HSE06 run on orthorhombic CaGa4Ni in Pmma, orthorhombic, (001)-oriented surface, 20.5 Å film finished: DOS near E_F (about ±0.2 eV) = 0.196 states/eV per atom
r2SCAN+D3(BJ) run on Ti3TaW4 in Cmm2, (100) surface, 7.9 Å film finished: DOS near E_F (about ±0.2 eV) = 1.114 states/eV per atom
GGA-PBEsol run on tetragonal CuTi3Zn2 in P4/mmm, tetragonal, (110)-oriented surface, 7.8 Å film finished: DOS near E_F (about ±0.2 eV) = 1.302 states/eV per atom
r²SCAN run on Ti2Ta in P6/mmm finished: DOS near E_F (about ±0.2 eV) = 1.224 states/eV per atom, average v_F = 2.932 10⁵ m/s